DFT results

compound	space group	system	functional	remark	result
Cd7S2Se6Sn	P1, #1	neutral Se on the S site (SeS) (next to 6 Cd), 32-atom supercell	r2SCAN	-	mean outward relaxation of the nearest neighbours around the defect 0.056 Å; maximum host-atom displacement 0.064 Å
Ga2Se2Te3	C2/m, #12	-	LDA	-	mean atomic volume 27 Å³/atom
Nb2Pd	P4/nmm, #129	vanadium atom occupying a Nb lattice site (next to 13 Nb and 1 Pd), 1/16 substitution	r2SCAN	-	energy of substitution 0.2 eV
CdFrI3(110)	C2/m, #12	t_film = 17.4 Å	r2SCAN	-	E_vac − E_VBM 6.2 eV
NbIr	Pmma	Ga substituting for Ir (site 1 of 2), 1 in 12	r²SCAN-L	doubtful: it includes the strain energy of another functional's geometry	energy of substitution 0.5 eV
Sn6GaGe8C3	Cm	close pair	LDA	doubtful: it includes the strain energy of another functional's geometry	E(pair) − E(isolated defects) 0.121 eV
CoFeMn2NiPd	I4mm, #107	-	PBEsol	-	E_form 0.0 eV atom⁻¹
AlMn	Pm-3m, #221	Ge atom occupying a Mn lattice site (GeMn), 1/16 substitution	LDA	-	density of states within about 0.4 eV of the Fermi energy 1.024 states/eV per atom; spin polarisation near the Fermi level -65.86 %; total spin magnetic moment of the cell 25.42 μ_B; max. atomic spin moment m_s 2.134 μ_B